Computed values

C₁₆H₄Br₄N₄ (P1̄), +2.4% equibiaxial strain in (100); DFT (LDA); calculated electronic band gap 1.60 eV